DFT results

Crystal & Case & Method & Remark & Mean length of the stretching bonds [Å] \\
\hline
(101) surface of α-cristobalite SiO2 with 4.9 Q³ silanols/nm² & band of the Mo-Cl stretch of Cl bonded to Mo (one mode per cell) at the reacting site after the step O-MoCl4* + BEt3 → O-MoEtCl3* + BEt2Cl (earlier: MoCl5 binds at O-H and loses Cl as HCl), 1.6 nm² cell & DFT-PBEsol & the product may have lower forms & 2.287 \\